First-principles data

- ZrTaNb2N4 in P3m1, -2.4% biaxial strain in the (0001) plane: LAK calculated band gap 0.0 eV